Calculated properties

Crystal, Case, Theory, Remark, Peak cross-section of the O K-edge absorption (1st of 4 peaks) [Mb], Peak cross-section of the O K-edge absorption (2nd of 4 peaks) [Mb], Peak cross-section of the O K-edge absorption (3rd of 4 peaks) [Mb], Peak cross-section of the O K-edge absorption (4th of 4 peaks) [Mb]
amorphous In-Ga-Zn-O (In:Ga:Zn = 1:1:4), "O atom (neighbours Zn at 1.89 Å (which has 3 O), Zn at 2.05 Å (5 O), Zn at 2.06 Å (4 O), Zn at 2.15 Å (4 O); 2.86 Å from the defect) at an O vacancy (charge 0; the missing O was bonded to 4 Zn; nearest metals Zn at 1.7 Å, Zn at 1.8 Å, Zn at 2.0 Å, Zn at 2.1 Å and Zn at 2.8 Å), spectral broadening 1 eV, measured ZnO peak used as the energy calibration standard", r2SCAN with a full core hole, not checked against measurements; a learned potential made the glass, 1.02, 0.75, 0.69, 0.46